* Zn2SiO5 (Imm2, orthorhombic), B incorporated on the Si sublattice, 1 in 4: DFT (PBEsol) calculated maximum gap around the Fermi energy 2.518 eV, calculated E_gap (HOMO-LUMO) 0.000 eV
* GaSF, Sn incorporated on the Ga sublattice in a sheet, 1 in 12: r2SCAN meta-GGA energy of substitution 2.01 eV
* La3InO6 (Cmc21, orthorhombic), Fe incorporated on the In sublattice, 1 in 4: HSE06 hybrid DFT a 9.436 Å, b 11.87 Å, cell parameter along the c axis 5.793 Å, mean dopant-site bond length (CN = 4) 1.897 Å, change in cell volume per atom -0.783 %
* fcc Fe (Fm-3m, cubic): LDA+SOC mean density of states in a window of roughly ±0.4 eV centred on EF 1.801 states/eV per atom, largest single-site spin moment (m_max) 2.429 μB, maximum on-site orbital magnetic moment (absolute value) 0.078 μB [experiment: ordered moment = 0.7 μB (fcc, for Fe, metastable fcc phase)]
* Hf2AlGe4 (P-4m2, tetragonal): r2SCAN-L mean density of states in a window of roughly ±0.4 eV centred on EF 0.284 states/eV per atom
* Ta2W3TiC6 (P4mm, tetragonal), Sn incorporated on the Ta sublattice (site 2 of 2), 1 in 8: DFT (PBEsol) mean density of states in a window of roughly ±0.4 eV centred on EF 0.386 states/eV per atom
* In3GaAlSb5(1 0 0) slab (Imm2, orthorhombic), 4.5 Å film: DFT (PBEsol) ionization energy 4.84 eV
* Ni15In4Sn (P4/mmm): DFT (PBEsol) mean density of states in a window of roughly ±0.4 eV centred on EF 1.118 states/eV per atom, electron spin polarization in an energy window around EF -22.71 %, polycrystalline shear modulus in the Voigt-Reuss-Hill approximation 74.68 GPa, aggregate Young's modulus Y (VRH) 197.0 GPa, elastic stiffness coefficient c11 238.6 GPa, elastic stiffness coefficient c12 153.2 GPa
* CePd2Al2 (Cmme), Ag substituting for Pd (4-fold site), 1 in 12: DFT (PBEsol) (remark: doubtful) net spin magnetisation per cell 3.458 μB
* Cu2CdSnSTe3 (Cm, monoclinic), Bi incorporated on the Te sublattice (site 2 of 2), 1 in 12: DFT (PBEsol) energy of substitution 1.15 eV
* SiGe (R3m, rhombohedral), neutral Si vacancy defect (site 8 of 8), 48-atom cell, Si-rich: DFT (PBEsol) (remark: doubtful) formation enthalpy 2.30 eV
* In3Ga5As8 (Pm, monoclinic), neutral Ga antisite on the In site (site 3 of 3), 32-atom cell: MS-PBEl calculated E_gap (HOMO-LUMO) 0.080 eV